DFT results

an extra La atom in amorphous Y2O3 (charge +3, mean over cells' lowest sites) was studied in r2SCAN (remark: this method missed its lab check; a learned potential made the glass), where its first-neighbour distance of the La atom equals 2.27 Å.